Computed values

At the r2SCAN meta-GGA level, yttrium copper arsenide (YCuAs2) in P4/nmm shows an average QTAIM atomic volume of Y of 14.9 Å^3, an average QTAIM atomic volume of Cu of 13.0 Å^3 and an average QTAIM atomic volume of As of 23.5 Å^3.
At the r2SCAN+U level, thallium manganese plutonium oxide (Tl4MnPu3O12) in Im-3m shows an average QTAIM atomic volume of Tl of 24.2 Å^3, an average QTAIM atomic volume of Mn of 10.9 Å^3, an average QTAIM atomic volume of Pu of 13.6 Å^3 and an average QTAIM atomic volume of O of 13.3 Å^3.
According to r2SCAN meta-GGA, Ba6In5 in Immm has an average QTAIM atomic volume of Ba of 34.5 Å^3 and an average QTAIM atomic volume of In of 51.2 Å^3.
According to r2SCAN meta-GGA, sodium copper sulfide (NaCu4S4) in P-3m1 has an average QTAIM atomic volume of Na of 8.8 Å^3, an average QTAIM atomic volume of Cu of 13.5 Å^3 and an average QTAIM atomic volume of S of 22.0 Å^3.
At the r2SCAN+U+rVV10 level, thallium chromium bromide (Tl4CrBr6) in P4/mnc shows an average QTAIM atomic volume of Tl of 29.4 Å^3, an average QTAIM atomic volume of Cr of 12.6 Å^3 and an average QTAIM atomic volume of Br of 34.3 Å^3.
According to r2SCAN meta-GGA, sodium protactinium neptunium sulfide (Na3PaNp2S6) in C2/m has an average QTAIM atomic volume of Na of 9.4 Å^3, an average QTAIM atomic volume of Pa of 20.9 Å^3, an average QTAIM atomic volume of Np of 21.4 Å^3 and an average QTAIM atomic volume of S of 32.1 Å^3.
According to r2SCAN meta-GGA, the Sr-Ca-Au compound SrCa4Au2 in P2_1/m has an average QTAIM atomic volume of Sr of 26.7 Å^3, an average QTAIM atomic volume of Ca of 21.6 Å^3 and an average QTAIM atomic volume of Au of 57.9 Å^3.
At the r2SCAN meta-GGA level, Zr2TiAgN in P4/mmm shows an average QTAIM atomic volume of Zr of 15.3 Å^3, an average QTAIM atomic volume of Ti of 12.8 Å^3, an average QTAIM atomic volume of Ag of 27.4 Å^3 and an average QTAIM atomic volume of N of 12.3 Å^3.
At the r2SCAN meta-GGA level, the La-Zn-Sn compound La3Zn4Sn4 in C2/m shows an average QTAIM atomic volume of La of 24.7 Å^3, an average QTAIM atomic volume of Zn of 19.8 Å^3 and an average QTAIM atomic volume of Sn of 30.5 Å^3.
At the r2SCAN+rVV10 level, CsYP2Se5S2 in C2 shows an average QTAIM atomic volume of Cs of 39.1 Å^3, an average QTAIM atomic volume of Y of 15.3 Å^3, an average QTAIM atomic volume of P of 13.5 Å^3, an average QTAIM atomic volume of Se of 35.0 Å^3 and an average QTAIM atomic volume of S of 33.9 Å^3.
At the r2SCAN meta-GGA level, yttrium tungsten nitride (YWN3) in C2/c shows an average QTAIM atomic volume of Y of 13.5 Å^3, an average QTAIM atomic volume of W of 12.2 Å^3 and an average QTAIM atomic volume of N of 16.7 Å^3.
According to r2SCAN meta-GGA, CuSi2P3 in Cc has an average QTAIM atomic volume of Cu of 13.9 Å^3, an average QTAIM atomic volume of Si of 9.0 Å^3 and an average QTAIM atomic volume of P of 25.0 Å^3.